Simulation summary

| formula | method | remark | Γ_hop per path in the second easiest direction at 25 °C [s⁻¹] | Γ_hop per path in the second easiest direction at 100 °C [s⁻¹] | Γ_hop per path in the second easiest direction at 250 °C [s⁻¹] | Γ_hop per path in the second easiest direction at 400 °C [s⁻¹] |
|---|---|---|---|---|---|---|
| a single Zn adatom on bare tetragonal W2N(001), of the β-Mo2N type | transition-state theory on RPBE with rev-vdW-DF2's prefactor | the same calculation in r2SCAN+rVV10 missed its lab check on barriers; the surface is metastable, as it has a lower form | 360 | 55000 | 1.7e+07 | 3.9e+08 |